{"formula": "Si–N bond cleavage in Si(CH3)3-NHSiH3 (SiCN cluster model) by HO2⁻ in aqueous solution with the anion's O–O bond left intact", "case": "3 extra explicit H2O, [etchant] = 1 M, direct route, no adduct", "xc": "PBE0-D3(BJ)/SMD//B3LYP-D4", "remark": "this method missed its lab check; ωB97M-V's Si-N barriers are far below those from measured etch rates", "Gibbs free energy of activation ΔG‡ at 25 °C for the greatest climb from the reactants or any previously reached minimum [kJ/mol]": 85.1, "log10 of the pseudo-first-order Eyring rate constant per bond in s⁻¹ at 25 °C and 1 mol/L etchant": -2.1}
{"formula": "the aqueous cleavage of the Si-Si bond of SiF3-SiH2OH (a cluster model of silicon) by HF", "case": "3 further explicit waters, etchant at 1 mol/L, associative path", "xc": "DLPNO-CCSD(T)/CBS//B3LYP-D4 plus ωB97M-V/SMD solvation", "remark": "this method missed its lab check", "ΔG‡ at 25 °C (maximum rise in G from the reactants or any prior on- or off-path minimum) [kJ/mol]": 96.8, "log10 of the pseudo-first-order Eyring rate constant per bond in s⁻¹ at 25 °C and 1 mol/L etchant": -4.2}
{"formula": "aqueous cleavage of the Si-P bond of SiH2(OH)-PH2 (a cluster model of phosphorus-doped silicon) by F⁻ with NH4⁺", "case": "explicit solvation by 3 extra waters, 1 molar etchant in preassociated form, associative channel, distinct from the lowest channel identified", "xc": "PBE0-D3(BJ)/SMD//B3LYP-D4", "remark": "this method missed its lab check", "Gibbs free energy of activation ΔG‡ at 25 °C for the greatest climb from the reactants or any previously reached minimum [kJ/mol]": 53.7}
{"formula": "aqueous scission of the molybdenum–oxygen bond in MoO2(OH)-OMoO2OH (a molecular model for MoO3) by HF in the presence of H3O⁺", "case": "extra explicit H2O: 3, etchant: 1 mol/L, preassociated, pathway: metal binds incoming ligand first", "xc": "ωB97M-V/SMD//B3LYP-D4", "remark": "this method missed its lab check; rough, as its top isn't a saddle; the metal has fewer neighbors than in many solids, so may react far more easily than its film; the metal may hold too few waters; ωB97M-V's barriers on metals are below measured ones; forms with a further bridge, which can be much lower, were left out", "Gibbs free energy of activation ΔG‡ at 25 °C for the greatest climb from the reactants or any previously reached minimum [kJ/mol]": 33.5, "log10 of the pseudo-first-order Eyring rate constant per bond in s⁻¹ at 25 °C and 1 mol/L preassociated etchant": 6.9}
{"formula": "OH⁻-induced Si–H bond rupture in Si(SiH3)3-H (a molecular model of silicon) in aqueous media", "case": "1 explicit waters added, 1 mol/L etchant, associative (A) path, not the lowest-lying path found", "xc": "ωB97M-V/SMD//B3LYP-D4", "remark": "this method missed its lab check; with so few waters the barrier may be far off", "Gibbs free energy of activation ΔG‡ at 25 °C for the greatest climb from the reactants or any previously reached minimum [kJ/mol]": 54.3}
{"formula": "acidic hydrolytic cleavage of the Ge-Ge linkage in the Ge cluster model Ge(GeH3)3-GeH3 with aqueous H3O⁺", "case": "3 more H2O in the explicit shell, etchant at 1 mol/L, alternative route, not the lowest found, dissociative (bond breaks first)", "xc": "LC-ωPBE-D3(BJ)/SMD//B3LYP-D4", "remark": "this method missed its lab check; rough, as a constrained structure stands in for a saddle; ωB97M-V's barriers for Ge and SiGe are far above those from measured etch rates", "Gibbs free energy of activation ΔG‡ at 25 °C for the greatest climb from the reactants or any previously reached minimum [kJ/mol]": 198.0}
{"formula": "Si-O bond rupture in the Si(CH2SiH3)(OH)2-OSiH3 model cluster by H3PO4-assisted water attack in aqueous solution, representing a low-k film or a silane monolayer", "case": "with 3 extra explicit water molecules and 1 M etchant, via an associative route other than the lowest route identified", "xc": "r²SCAN-D4/SMD//B3LYP-D4", "remark": "this method missed its lab check", "Gibbs free energy of activation ΔG‡ at 25 °C for the greatest climb from the reactants or any previously reached minimum [kJ/mol]": 85.3}
{"formula": "Si-Si scission by OH⁻(aq) (Si model cluster: Si(SiH3)(OH)2-SiH3)", "case": "no further explicit waters, etchant at 1 mol/L, associative path", "xc": "r²SCAN-D4/SMD//B3LYP-D4", "remark": "this method missed its lab check; with so few waters the barrier may be far off", "Gibbs free energy of activation ΔG‡ at 25 °C for the greatest climb from the reactants or any previously reached minimum [kJ/mol]": 57.0, "log10 of the pseudo-first-order Eyring rate constant per bond in s⁻¹ at 25 °C and 1 mol/L etchant": 2.8}